Computed values

Cd3STeSe [Pmm2], 1 + 1 superlattice; PBEsol; mean interatomic distance between tellurium and its 4 nearest neighbouring atoms 2.781 Å